Task: estimate the RPBE on rescaled r2SCAN geometries result for C bound to a monovacancy in gold (Au) [#225] (vacancies in thermal equilibrium, CH$_4$ and H$_2$ partial pressures of 1 bar each, neglecting compound formation) (remark: not checked against measurements).
Answer: log10 of the carbon solubility (atoms per host atom) at 100 °C -64.4, log10 of the carbon solubility (atoms per host atom) at 400 °C -32.9 and log10 of the carbon solubility (atoms per host atom) at 800 °C -18.1

Task: estimate the r2SCAN ΔSCF result for a fluorine–fluorine defect pair ($\mathrm{F_{O}}$–$\mathrm{F_{O}}$) in bromellite (beryllium monoxide) (charge 0, atom: F with 3 Be at 1.53 to 1.85 Å, part of the defect) (remark: such values missed their lab check, which had only other elements).
Answer: F 1s core-level binding energy shift relative to substitutional F on the O site in charge state +1 -2.40 eV, initial-state contribution to the F 1s core-level shift relative to substitutional F on the O site in charge state +1 -2.51 eV and F 1s XPS shift due to final-state effects (referenced to fluorine substituting for oxygen in the +1 charge state) 0.11 eV